First-principles data

| formula | case | theory | remark | initial-state O 1s binding-energy shift (relative to its element's mean in the defect-free film) [eV] | initial-state O 1s binding-energy shift (relative to the same atom without the defect) [eV] |
|---|---|---|---|---|---|
| amorphous InGaZnO$_4$ quenched at 3 K/ps | O atom (bonded to 3 In; 3.09 Å from the defect) at an O vacancy holding one H (charge -1; as H on metal; the missing O was bonded to 1 In and 2 Ga; nearest metals Ga at 1.6 Å, In at 1.6 Å, Ga at 2.2 Å, In at 3.1 Å and Ga at 3.6 Å) | r2SCAN | not checked against measurements; a learned potential made the glass; metals trap two of the electrons, and in HSE06 such forms are almost never as stable as charge +1; without the cell's charged background, about 0.2 eV higher per unit of positive charge; with the core hole its sign may differ | -0.48 | -0.07 |